Calculated properties

TaWB(010) surface (space group Cmcm)
functional: r²SCAN
surface energy σ: 3.5 J/m^2

Y$_2$Ni$_2$Hg (space group Immm)
functional: r²SCAN
G-modulus: 31 GPa
Young's modulus: 85 GPa

Sr$_3$CdIrO$_6$(10-11) surface (space group R-3c)
functional: r²SCAN
surface energy σ: 1.2 J/m^2

Hf3Zr (space group P63/mmc), (21-30) surface
functional: r²SCAN
workfunction: 3.4 eV

Sr$_3$Ga$_2$As$_4$ (space group C2/c), temperature: 600, carriers: holes, doping: 19
functional: phonons at Γ and the response to a field (r2SCAN+rVV10)
total (electronic + ionic) dielectric constant passed to AMSET: 17.0
effective polar phonon frequency in energy units: 22 meV

CuIn3Sb2Te2 (space group P-4m2), (001) surface
functional: r2SCAN+rVV10
remark: may be polar
surface energy σ: 0.8 J/m^2

2H-GaP(10-10) surface
functional: r²SCAN
surface energy σ: 0.8 J/m^2
observed: GaP (zinc-blende, F-43m): surface energy 1.9 J/m² ((110) face)

Al$_2$Mo$_3$O$_{12}$ (space group Pbcn)
functional: HSE
computed smallest direct band-gap energy E$_g$,dir: 5.34 eV
computed E$_g$ (with SOC): 5.28 eV

Sr$_2$GaNbO$_6$(103) surface (space group I4/m)
functional: r²SCAN
surface energy σ: 1.3 J/m^2

beta-Ga2Se3 (space group Cc)
functional: Boltzmann equation in r2SCAN
proportion of κ$_L$ due to wave-like phonon tunnelling at 300 K (Boltzmann equation, r2SCAN): 2.00 %
max/min LTC anisotropy at 300 K (DFT-r2SCAN + BTE): 1.45
300 K lattice thermal conductivity (LTC) in the lowest-κ direction from r2SCAN Boltzmann transport calculations: 4.42 W/(m K)
mean relative spectral width of the phonon modes at 300 K from Boltzmann transport theory at the r²SCAN level: 1.00 %
orientationally averaged κ$_{lat}$ at 300 K from r2SCAN: 5.3 W/(m K)
observed: Ga2Se3 (defect zinc blende, F-43m): thermal conductivity 0.51 W/(m K) (lattice part)

Y$_4$MgCo (space group F-43m)
functional: r²SCAN
G-modulus: 18 GPa
Young's modulus: 49 GPa

Nb$_5$Cu$_4$Si$_4$(100) surface (space group I4/m)
functional: r²SCAN
surface energy σ: 2.3 J/m^2

β-Li$_3$AsO$_4$, temperature: 300
functional: Boltzmann equation in the hybrid HSE06
average κ$_L$ at 300 K (HSE06, BTE): 13.81 W/(m K)
lattice thermal conductivity along the least conductive direction at 300 K (BTE, HSE06): 10.90 W/(m K)
max-to-min anisotropy ratio of the phonon thermal conductivity at 300 K from HSE06 BTE calculations: 1.55
mean relative phonon linewidth at 300 K (BTE, HSE06): 1.31 %
relative weight of the Wigner coherence term in κ$_{lat}$ at 300 K (BTE with the HSE06 hybrid functional): 3.06 %

Ca3AgHf3F20 (space group P63/m), gap: HSE06, wavelength: 589, thickness: 500
functional: r²SCAN
computed Kane parameter E$_p$ for the transition across the lowest direct bandgap: 1.33 eV

Ti$_6$N (space group P-31m)
functional: G0W0@r2SCAN
G0W0 electron lifetime at 2 eV: 3.3 fs
single-shot GW inelastic MFP of excited electrons at 2 eV: 0.8 nm
single-shot GW inelastic MFP of excited electrons at 5 eV: 0.3 nm
τ$_h$ at 2 eV (G₀W₀): 2.5 fs
hole IMFP at 2 eV (G0W0): 0.6 nm

Dy$_4$CoCu$_3$ (space group Pmm2)
functional: r²SCAN
remark: 4f moments left out; the magnetic order is undecided
maximum magnetic moment on an individual atom: 1.23 μ_B
J$_s$: 0.00 T
modulus of the electron spin polarization P(E$_F$): 0.00 %
energy gain of the FM state over the most stable alternative spin configuration: -3 meV per magnetic atom

Ca2RuGa3 (space group P63/mmc)
functional: r²SCAN
formation energy: -0.5 eV atom⁻¹

Li$_8$TaO$_6$ (space group P-1)
functional: r²SCAN
bulk modulus K: 106 GPa

benitoite-type BaSi$_4$O$_9$
functional: r²SCAN
high-frequency dielectric constant ε$_∞$: 2.75
wavenumber of the lowest optical phonon at the Γ point: 78 1/cm
highest phonon frequency at Γ with the non-analytical term correction: 1176 1/cm
average frequency of the IR-active modes: 135 1/cm

CuHg$_2$AlS$_4$ (space group I-4)
functional: ensemble Monte Carlo (on r2SCAN's valleys corrected by HSE06)
electron velocity roll-off from the peak field E$_p$ to 2E_p: 27 %
maximum electron drift velocity: 1.73 10⁷ cm/s
field required for 90% of maximum electron velocity: 32 kV/cm
Monte Carlo electron mobility along the field: 560 cm² V⁻¹ s⁻¹
electric field at peak electron drift velocity: 44 kV/cm
average electron energy at 100 kV/cm: 0.842 eV

Cu$_2$HgSnTeSe$_3$(20-1) surface (space group Cm)
functional: r2SCAN+rVV10
surface energy σ: 0.5 J/m^2

Ag$_2$HgSiSeS$_3$(010) surface (space group Cm)
functional: r²SCAN
surface energy σ: 0.3 J/m^2

Ta$_2$Co$_3$Ge (space group P6$_3$/mmc)
functional: r²SCAN
net magnetic moment μ: 0.0 μ_B/atom

Cu$_4$Se$_5$S (space group Pmmn)
functional: isotropic Eliashberg theory in r2SCAN
superconducting critical temperature T$_c$ from the isotropic Eliashberg equations: 2.9 K